compound  symmetry  system  functional  remark  result
rock-salt YBi  Fm-3m  r2SCAN structure  LAK  without dispersion, so weakly bound layers or chains may lie too far apart  ballistic conductance per unit area across the (001) plane 0.108 ×10¹⁵ S/m²; ballistic conductance per unit area across the (110) plane 0.110 ×10¹⁵ S/m²; ballistic conductance per unit area across the (111) plane 0.113 ×10¹⁵ S/m²
reaction Ru(CH2CHCHCH2)(PhEt)* → Ru(CH2CHCHCH2)* + PhEt* on Ru(10-11)  -  PhEt: ethylbenzene  rev-vdW-DF2  the barrier may be too low, as DFT didn't follow the whole path; the barrier may be far too high, as the path may not begin at the reactant's lowest pose  ruthenium-carbon distance in the activated complex (bond being broken) 2.71 Å; ν‡ (magnitude of the imaginary frequency, fixed slab) 12 1/cm; q_Bader(ads) at the TS -0.77 e; zero-point vibrational energy correction to the forward reaction barrier 0.00 eV